Compound	Space group	Method	Theoretical band gap [eV]	measured
MnAmI6	#12	HSE06	0.00	-
PtInF6	P-1	HSE06	2.81	-
Na3PaV2Te6	#12	HSE06	1.82	-
Ba4HfN4	#2	HSE06	1.82	-
RbGd(SO4)2·H2O	#14	HSE06	7.40	-
CaMgGe	P4/nmm	r²SCAN	0.36	-
NiVO4	#74	HSE06	1.97	-
Cs3MnCl6	#139	HSE06	2.54	-
GeSiSe3	#12	HSE06	1.54	-
ZnIn2Cl2F2	#12	HSE06	2.09	-
diindium trisulfide (In2S3)	#109	r2SCAN+rVV10	2.25	In2S3 (I41/amd): band gap = 2.1 eV
PdTeO3	#12	HSE06	1.76	-